Computed values

## CdCoSe2 (P-4m2)
r2SCAN+SOC results
remark: not the ground state
magnetic moment per atom: 0.75 μ_B/atom